Computed values

Calculations on diethyl sulfide adsorbed on methylated amorphous SiO2 (a model of SiOCH), with 2.8 Si-CH3 and 1.4 OH per nm² (1.45 nm² cell) with transition-state theory on rev-vdW-DF2//r²SCAN+rVV10 (remark: not checked against measurements; one patch of a glass that a learned potential made; the slab may have a lower form) yield an Arrhenius E_des for intact molecular desorption at 250 °C of 0.60 eV, a log10[k_des,mol (s⁻¹)] at 150 °C of 9.4, a log10[k_des,mol (s⁻¹)] at 250 °C of 10.7, a log10[k_des,mol (s⁻¹)] at 350 °C of 11.6 and a log10[k_des,mol (s⁻¹)] at 450 °C of 12.3.